Calculated properties

C-doped InAlP2 (P-4m2, 1.4×10²¹ cm⁻³, 12.5% of In sites substituted), ordered alloy, periodic neutral dopants, undoped r2SCAN lattice, site symmetry m, no SOC by LAK on r2SCAN geometries (remark: not checked against measurements; another form is close in energy, and other methods may prefer it) → calculated majority-channel C p gap-level centroid, E − E_VBM 0.42 eV, calculated lowest energy of the majority-spin C p-like state in the forbidden gap, measured from the valence-band maximum 0.27 eV, calculated top of the spin-majority C p states within the gap relative to the valence band maximum 0.56 eV, occupation of the majority-spin C-p level between the VBM and CBM 100 %, C character of the majority-spin C p level in the band gap 30 %